Simulation summary

Compound; Case; Theory; Remark; log10[R(H/Si(110))/R(SiO₂)] at T = 150 °C; log10[R(H/Si(110))/R(SiO₂)] at T = 250 °C; log10[R(H/Si(110))/R(SiO₂)] at T = 350 °C
Si(110) capped with one H on every top Si atom, compared with amorphous SiO₂ at 4.1 OH per nm²; initial uptake of (cyclopentadienyl)tris(dimethylamido)hafnium with no inhibitor, gas-phase precursor at a pressure of 10 Pa; transition-state theory on rev-vdW-DF2//r²SCAN+rVV10 (no better than guessing on published processes); "this method missed its lab check on sticking probabilities; first steps on ideal surfaces, not a film's selectivity; one patch of a glass that a learned potential made; the slab has a lower form; this approach missed its lab check on selectivity; uptake on H-terminated Si(110) may be too high"; -8.6; -8.2; -7.9